First-principles data

Calculations on the reaction Y-O-H* + ZnEt2 → Y-O-ZnEt* + C2H6 (next cycle's ligand exchange; following O-H* + YCp3 → O-Y(C5H5)2* + CpH and then O-Y(C5H5)2* + H2O → O-Y(C5H5)(OH)* + CpH and then O-Y(C5H5)(OH)* + H2O → O-Y(OH)2* + CpH; the grafted Y is bonded to three O and one OH of the surface) on α-cristobalite SiO2(101) with 4.9 single silanols per nm² (1.63 nm² cell) with transition-state theory on HSE06-D3(BJ)//r2SCAN+rVV10 (remark: r2SCAN+rVV10 missed its lab check on barriers; a surface group had already gained or lost an atom, unlike in the equation; the reference surface relaxed to a lower form; the starting fragment isn't quite the equation's) yield a log10(k_f/s⁻¹) at 300 °C starting from the adsorbed pre-reaction complex of 2.6 and a log10(k_f/s⁻¹) at 400 °C starting from the adsorbed pre-reaction complex of 4.2.